With DFT-PBEsol, we obtain for chalcopyrite AlCuSe2 in I-42d, tetragonal (+1% isotropic strain within the (100) plane) (remark: without LO-TO splitting) a highest zone-center phonon of 358 cm⁻¹.
With DFT (r2SCAN), we obtain for AlAu2Sr in R-3m, rhombohedral a formation energy of -0.69 eV per atom.
With DFT (r2SCAN), we obtain for Al2Ga2As3Sb in C2, monoclinic a calculated smallest direct gap of 1.238 eV.
Calculations on Ni2HfMg in Fm-3m, cubic with SOGGA yield a lowest optical phonon at the zone centre (negative if imaginary) of 141.8 cm⁻¹.
With r²SCAN+rVV10, we obtain for Ni5ZrAs in P4/mmm, tetragonal a formation energy of -0.33 eV per atom.
With DFT (LDA), we obtain for Ga5HfY2 in I4mm, tetragonal a density of states within about 0.2 eV of the Fermi level of 0.491 states/eV per atom.
Calculations on PbCO2Cl in C2/m (-1% biaxial strain in the (010) plane) with DFT (r2SCAN) yield a static dielectric constant of 29.7.
With hybrid DFT (HSE06), we obtain for Hf3Sb in Pm-3n a density of states within about 0.2 eV of the Fermi level of 0.956 states/eV per atom.
With hybrid DFT (HSE06), we obtain for In4BP5 in I-4m2, tetragonal a calculated band gap of 0.94 eV.
Calculations on Ca3SbCl3 in Pm-3m, cubic with WC yield a calculated band gap of 1.77 eV.
With HLE16, we obtain for AlNaAsH in P63mc, hexagonal (at p = 9 GPa) a mean electronic relative permittivity of 5.546, a long-wavelength refractive index (mean over directions) of 2.355 and a birefringence (extraordinary less ordinary index) of -0.452.
With hybrid DFT (HSE06), we obtain for Cd4S3Se in I4/mmm, tetragonal a calculated band gap of 0.84 eV.
Calculations on AlScN2 in R3m, rhombohedral with DFT-PBEsol yield a static dielectric constant of 11.3.
Calculations on CuAl2-type NiZr2 with DFT-PBEsol (remark: without LO-TO splitting) yield a highest zone-center phonon of 226 cm⁻¹.
With PET-OMAD-S (machine-learned potential), we obtain for InB4P4Sb in I-4, tetragonal (remark: without LO-TO splitting) a highest zone-center phonon of 711 cm⁻¹.
Calculations on NiPt4Co in P4/mmm, tetragonal with hybrid DFT (HSE06) (remark: doubtful: the run may have ended in a false, metastable or unconverged electronic or spin state) yield a lowest optical phonon at the zone centre (negative if imaginary) of -141.6 cm⁻¹.